We ran PBE+D3 on AsGa$_5$In$_3$P$_6$Sb in Cm (remark: doubtful: it includes the strain energy of another functional's geometry) and found that its E$_{mix}$ (ref. In$_8$P$_6$AsSb and Ga$_8$P$_6$AsSb, both Cm) is 15.13 meV atom⁻¹.
We ran PBE+D3 on AsGa$_2$In$_6$P$_6$Sb in Cm (remark: doubtful: it includes the strain energy of another functional's geometry) and found that its E$_{mix}$ (ref. In$_8$P$_6$AsSb and Ga$_8$P$_6$AsSb, both Cm) is 3.294 meV atom⁻¹.